Simulation summary

[DFT-PBE] RuZrPb2O6 (P4mm): theoretical density = 8.486 g cm⁻³, average nearest-neighbor distance ⟨d_NN⟩ = 2.134 Å, length of lattice vector a = 5.790 Å, lattice constant c = 4.102 Å, average first-shell bond length around the Ru site = 1.999 Å